Computed values

crystal, method, ΔH_mix relative to GaP (F-43m) and GaAs (F-43m) [meV atom⁻¹]
CuAu-ordered Ga2AsP, RPA@r²SCAN, 9.662